## Bi₂Pd (100) in I4/mmm, 6.7 Å film
r2SCAN meta-GGA results
work function: 4.2 eV

## PtCoO₂ in R3̄m, neutral vacant Co site, 28-atom cell
DFT (PBEsol) results
mean outward shift of the defect site's first shell of neighbours: 0.081 Å
largest shift of a host atom: 0.084 Å

## bromellite (BeO), neutral vacant Be site, 36-atom cell, Be-rich
DFT (PBEsol) results
defect formation energy: 8.8 eV

## ThB12 in Fm-3m
DFT (PBEsol) results
energy of formation: -0.3 eV per atom

## LuGaO₃ (112̄0) in R3c, 8.1 Å film
r2SCAN+D3(BJ) results
theoretical band gap: 3.1 eV

## t-HfO₂
revTPSS results
theoretical band gap: 4.7 eV
lab value: HfO2 (monoclinic, P21/c): band gap 5.7 eV

## CuInSTe (112̄0) in R3m, 8.4 Å film
rSCAN results
ionization potential: 5.0 eV

## TaWN₂ (100) in Pmn2₁, 6.1 Å film
r2SCAN meta-GGA results
work function: 4.1 eV